With r2SCAN+rVV10, we obtain for tetragonal (P42/nmc) HfO2 with Cd on 6.25% of the cation sites and compensating vacancies on 3.12% of the O sites (stress-free, one quasi-random Hf30Cd2O62 cell) (remark: the tetragonal cell is distorted, and is tetragonal only on average) an average transverse effective charge Z*_T of Cd of 2.58 e, an average transverse effective charge Z*_T of Hf of 5.18 e and an average transverse effective charge Z*_T of O of -2.59 e.